Calculated properties

According to BEEF-vdW on rescaled rev-vdW-DF2 geometries, Cu_Si in CoSi(100) (Co/Si-terminated, site depth 3.0 Å) (remark: the same calculation in rev-vdW-DF2 missed its lab check on pure metals) has an energy of segregation from the corresponding site 4.4 Å deep to this site (negative if favorable) of 0.01 eV.
According to r2SCAN, Tl on Ga's site at the coherent twin boundary on (111) in GaSb in F-43m (a rotation twin, charge 0) (remark: not checked against measurements) has a ΔE$_{seg}$ (site adjacent to the fault plane, nearest position, negative = segregation favored) of -0.029 eV and a change in fault energy per 1% of sites, estimated for a dilute random solid solution of 0.0 mJ/m².
According to HSE06 on r²SCAN geometries (VASP), Ga on Ge's site at the extrinsic stacking fault on (111) in Ge in Fd-3m (charge 0, with its carrier, as in a heavily doped crystal) (remark: not checked against measurements; the cell has little or no gap) has a ΔE$_{seg}$ (site adjacent to the fault plane, nearest position, negative = segregation favored) of -0.018 eV and a minimum segregation energy among sites near the fault, negative if attractive of -0.023 eV.
At the PBEsol on r²SCAN geometries level, V on Ni's site at the antiphase boundary on (110) in AlNi in No. 221 (1/2[1$\bar{1}$1] shift, after a sideways translation away from the ideal geometry) (remark: not checked against measurements; this method finds another magnetic state) shows a ΔE$_{seg}$ (site adjacent to the fault plane, nearest position, negative = segregation favored) of -0.225 eV.
At the BEEF-vdW on rescaled rev-vdW-DF2 geometries level, Ag substituting for one Si atom at a depth of 2.7 Å in Si-terminated IrSi(011) (shortest axis b, longest axis c) (remark: the same calculation in rev-vdW-DF2 missed its lab check on pure metals; reference state: a whole plane shifted sideways, so it may depend on the slab's size) shows an energy of segregation from the corresponding site 4.5 Å deep to this site (negative if favorable) of -0.10 eV.
At the PBEsol on r²SCAN geometries level, Pd on Al's site at the top of the slip by 1/6[11-2] on (111) in Al in No. 225 (remark: not checked against measurements) shows a ΔE$_{seg}$ (site adjacent to the fault plane, nearest position, negative = segregation favored) of 0.021 eV and a minimum segregation energy among sites near the fault, negative if attractive of -0.035 eV.
At the PBEsol on r²SCAN geometries level, Ti on W's site at the top of the slip by 1/2[11-1] on (112) in W in No. 229 (remark: not checked against measurements) shows a ΔE$_{seg}$ (site adjacent to the fault plane, nearest position, negative = segregation favored) of 0.122 eV.
At the PBEsol on r²SCAN geometries level, Rh on Ir's site at the intrinsic stacking fault on (111) in Ir in No. 225 (remark: not checked against measurements) shows a ΔE$_{seg}$ (site adjacent to the fault plane, nearest position, negative = segregation favored) of -0.048 eV.
According to PBEsol on rescaled r²SCAN geometries (VASP), B on C's site at the triple Shockley stacking fault (5,3) on (0001) in SiC in No. 186 (4H polytype, Zhdanov symbol read towards the Si-terminated face, charge state q = -1) (remark: not checked against measurements; uncertain by about 0.01 eV from the potential step across the fault) has an energy change on moving the guest from a bulk cubic site on its lower-energy side of the polar fault to the site nearest the fault plane (negative if bound) of 0.070 eV.
According to RPBE on r²SCAN geometries, Cd on Ta's site at the coherent twin boundary on (112) in Ta in No. 229 (after in-plane rigid-body translation from the ideal configuration) (remark: not checked against measurements) has a ΔE$_{seg}$ (site adjacent to the fault plane, nearest position, negative = segregation favored) of -0.026 eV.
According to RPBE on r²SCAN geometries, Ga on Au's site at the top of the slip by 1/6[11-2] on (111) in Au in No. 225 (remark: not checked against measurements) has a ΔE$_{seg}$ (site adjacent to the fault plane, nearest position, negative = segregation favored) of -0.038 eV.
At the r2SCAN level, Cd on Os's site at the I2 stacking fault on (0001) in Os in No. 194 (remark: not checked against measurements; the reference site may not be converged) shows a ΔE$_{seg}$ (site adjacent to the fault plane, nearest position, negative = segregation favored) of -0.965 eV.
At the PBEsol on r²SCAN geometries level, Ag on Cd's site at the coherent twin boundary on (111) in CdTe in No. 216 (rotational twin, defect charge q = -1) (remark: not checked against measurements) shows a dopant segregation energy at the site closest to the fault plane, taken from the side of the polar fault with the lower dopant energy, negative values meaning segregation is favored of 0.009 eV and a minimum segregation energy over sites near the planar fault, for the side of the polar fault on which the defect has the lower energy, negative if bound to the fault of 0.001 eV.
According to r²SCAN (VASP), Se on As's site at the extrinsic stacking fault on (111) in GaAs in F-43m (charge +1) (remark: not checked against measurements; uncertain by about 0.005 eV from the potential step across the fault) has a dopant segregation energy at the site closest to the fault plane, taken from the side of the polar fault with the lower dopant energy, negative values meaning segregation is favored of -0.004 eV and a minimum segregation energy over sites near the planar fault, for the side of the polar fault on which the defect has the lower energy, negative if bound to the fault of -0.024 eV.
According to PBEsol on r²SCAN geometries, the W vacancy at the stacking fault on (110) in WSi$_2$ in No. 139 (R = 1/4[1$\bar{1}$1]) (remark: not checked against measurements) has a ΔE$_{seg}$ (site adjacent to the fault plane, nearest position, negative = segregation favored) of 0.127 eV and a minimum segregation energy among sites near the fault, negative if attractive of -0.384 eV.
At the HSE06 on r²SCAN geometries level, Be on In's site at the I1 stacking fault on (0001) in InN in No. 186 (net charge -1 e) (remark: not checked against measurements) shows a dopant segregation energy at the site closest to the fault plane, taken from the side of the polar fault with the lower dopant energy, negative values meaning segregation is favored of 0.116 eV and a minimum segregation energy over sites near the planar fault, for the side of the polar fault on which the defect has the lower energy, negative if bound to the fault of -0.002 eV.
According to r2SCAN, Hf on Cu's site at the extrinsic stacking fault on (111) in Cu in No. 225 (remark: not checked against measurements) has a ΔE$_{seg}$ (site adjacent to the fault plane, nearest position, negative = segregation favored) of -0.060 eV.
According to HSE06 on r²SCAN geometries (VASP), Y on Ga's site at the coherent twin boundary on (111) in GaP in No. 216 (rotational twin, defect charge q = 0) (remark: not checked against measurements) has a ΔE$_{seg}$ (site adjacent to the fault plane, nearest position, negative = segregation favored) of -0.057 eV and a minimum segregation energy among sites near the fault, negative if attractive of -0.116 eV.
According to r2SCAN, Li on Ru's site at the top of the slip by 1/3[1-100] on (0001) in Ru in No. 194 (remark: not checked against measurements; the reference site may not be converged) has a ΔE$_{seg}$ (site adjacent to the fault plane, nearest position, negative = segregation favored) of -0.576 eV and a change in fault energy per 1% of sites, estimated for a dilute random solid solution of -24.6 mJ/m².
According to RPBE on r²SCAN geometries, Sc on Rh's site at the top of the slip by 1/6[11-2] on (111) in Rh in Fm-3m (remark: not checked against measurements) has a ΔE$_{seg}$ (site adjacent to the fault plane, nearest position, negative = segregation favored) of -0.117 eV and a minimum segregation energy among sites near the fault, negative if attractive of -0.104 eV.
At the RPBE on rescaled rev-vdW-DF2 geometries level, O in place of one N atom 2.1 Å below the TiN(100) surface (remark: the same calculation in rev-vdW-DF2 missed its lab check on pure metals; run without spin, though it may be magnetic; reference state: run without spin, though it may be magnetic) shows an energy of segregation from the corresponding site 4.3 Å deep to this site (negative if favorable) of 0.38 eV.
At the BEEF-vdW on rescaled rev-vdW-DF2 geometries level, the Al_Si defect 0.6 Å beneath the Ni-terminated (100) surface of δ-Ni$_2$Si (shortest axis b, longest axis c) (remark: the same calculation in rev-vdW-DF2 missed its lab check on pure metals) shows an energy of segregation from the corresponding site 3.5 Å deep to this site (negative if favorable) of 0.21 eV.
According to r²SCAN+rVV10 on rescaled rev-vdW-DF2 geometries, N substituting for one Si atom at a depth of 3.1 Å in Si-terminated PtSi(011) (lattice constants ordered b < a < c, nitrogen displaced from the site upon relaxation) (remark: the same calculation in rev-vdW-DF2 missed its lab check on pure metals; a host atom moved far off its site; metastable, as the impurity lies lower away from the site; reference state: a whole plane shifted sideways, so it may depend on the slab's size) has an energy of segregation from the corresponding site 5.1 Å deep to this site (negative if favorable) of 0.02 eV.
According to r2SCAN, the Si vacancy at the stacking fault on (0001) in TaSi$_2$ in No. 180 (R = 1/6[2$\bar{1}$$\bar{1}$0]) (remark: not checked against measurements) has a ΔE$_{seg}$ (site adjacent to the fault plane, nearest position, negative = segregation favored) of 0.086 eV.
According to RPBE on r²SCAN geometries, Sn on Ag's site at the top of the slip by 1/6[11-2] on (111) in Ag in No. 225 (remark: not checked against measurements) has a ΔE$_{seg}$ (site adjacent to the fault plane, nearest position, negative = segregation favored) of -0.035 eV.
According to RPBE on r²SCAN geometries, Mo on Rh's site at the antiphase boundary on (110) in AlRh in No. 221 (1/2[1$\bar{1}$1] shift, after a sideways translation away from the ideal geometry) (remark: not checked against measurements; the reference site may not be converged; the guest's magnetic state differs between sites) has a ΔE$_{seg}$ (site adjacent to the fault plane, nearest position, negative = segregation favored) of 0.420 eV and a minimum segregation energy among sites near the fault, negative if attractive of 0.338 eV.
According to BEEF-vdW on rescaled rev-vdW-DF2 geometries, O_Si in NiSi(111) (Ni/Si-terminated, site depth 0.3 Å) (lattice constants ordered b < a < c, oxygen displaced from the site upon relaxation) (remark: the same calculation in rev-vdW-DF2 missed its lab check on pure metals; reference state: a whole plane shifted sideways, so it may depend on the slab's size) has an energy of segregation from the corresponding site 4.9 Å deep to this site (negative if favorable) of -2.70 eV.
At the r2SCAN level, Be on Al's site at the inversion domain boundary of the type IDB* on (10-10) in AlN in P63mc (charge -1) (remark: not checked against measurements) shows a ΔE$_{seg}$ (site adjacent to the fault plane, nearest position, negative = segregation favored) of -0.158 eV.
At the r²SCAN+rVV10 on rescaled rev-vdW-DF2 geometries level, substitutional Ti at the Si site 2.1 Å below the Sc-terminated ScSi(010) surface (axes c < a < b, Ti relaxes off the site) (remark: the same calculation in rev-vdW-DF2 missed its lab check on pure metals; a host atom moved far off its site; reference state: run without spin, though it may be magnetic) shows an energy of segregation from the corresponding site 5.4 Å deep to this site (negative if favorable) of -0.27 eV.
According to PBEsol on r²SCAN geometries, Fe on Ga's site at the I2 stacking fault on (0001) in GaN in No. 186 (net charge 0 e) (remark: not checked against measurements) has a ΔE$_{seg}$ (site adjacent to the fault plane, nearest position, negative = segregation favored) of -0.017 eV and a minimum segregation energy among sites near the fault, negative if attractive of -0.019 eV.
According to PBEsol on r²SCAN geometries, Be on In's site at the antiphase boundary on (110) in InP in No. 216 (laterally displaced from the ideal structure, net charge -1 e (e > 0)) (remark: not checked against measurements; the reference site may not be converged) has a ΔE$_{seg}$ (site adjacent to the fault plane, nearest position, negative = segregation favored) of 0.122 eV and a minimum segregation energy among sites near the fault, negative if attractive of 0.065 eV.
According to RPBE on r²SCAN geometries, Te on Nb's site at the coherent twin boundary on (112) in Nb in Im-3m (after sliding sideways from the ideal structure) (remark: not checked against measurements; the reference site may not be converged) has a ΔE$_{seg}$ (site adjacent to the fault plane, nearest position, negative = segregation favored) of -0.104 eV.